Calculated properties

O-site Cl dopant in low-density a-InGaZnO4 (5.53 g/cc), mean over sites
functional: HISS
remark: a learned potential made the glass; not checked against measurements; some of its traps are shallow in r2SCAN, and may ionise in a larger cell
transition level (+/-) below Ec: -0.13 eV